{"formula": "AlB2-type CrB₂", "case": "+1.5% shear strain between [1-100] and [11-20]", "xc": "HISS", "total magnetic moment per atom [μB per atom]": 0.79}
{"formula": "intermetallic Co₅Ni", "sg": "P4/mmm, no. 123", "case": "on the lattice of Rh5Ni", "xc": "HSE06", "remark": "doubtful: the run may have ended in a false, metastable or unconverged electronic or spin state", "total magnetic moment per atom [μB per atom]": 1.79}